Computed values

the surface reaction CH3CH(ads) → CH2CH(ads) + H(ads) on ScSi(010) with mixed Sc/Si termination (c < a < b) was studied in harmonic transition-state theory on r2SCAN+rVV10//rev-vdW-DF2 (remark: the same calculation in rev-vdW-DF2 missed its lab check on barriers), where its log10 of the rate constant of the forward reaction in s⁻¹ at 200 °C equals 8.2, its log10 of the rate constant of the forward reaction in s⁻¹ at 300 °C equals 9.0, its log10 of the rate constant of the forward reaction in s⁻¹ at 400 °C equals 9.5 and its log10 of the reverse rate constant in s⁻¹ at 300 °C, per site at unit coverages equals 4.8. Within HSE06 on r2SCAN geometries, an O atom (bonded to 3 In and 1 Ga at 1.86 to 2.23 Å) in a-InGaZnO4 (cooling rate 270 K/ps) (defect-free quenched configuration #1) (remark: such values missed their lab check; a learned potential made the glass) is found to have a NQCC C_Q for ¹⁷O of 1.89 MHz.